We ran PBEsol on Ta2LaGe2 (I4/mmm) ((100)-plane biaxial strain: +1.5%) and found that its volume is 20.4 Å³/atom.